DFT results

Crystal & Symmetry & Method & Bulk modulus B$_{0}$ [GPa] & experimental value \\
\hline
Al$_{2}$AgCu$_{5}$ & #123 & PET-OMat-S (machine-learned potential) & 122 & - \\
hcp calcium metal & - & PBEsol & 18 & Ca (Fm-3m): bulk modulus 18.4 GPa (0 K) \\